Calculated properties

Compound	Space group	Method	Result
hexagonal BaVSe₃	-	r2SCAN	nearest neighbours (V–Se) 2.52 Å; nearest neighbours (Ba–Se) 3.49 Å
Ac2MnN4	P21/m	r2SCAN	nearest neighbours (Mn–N) 1.70 Å; nearest neighbours (Ac–N) 2.62 Å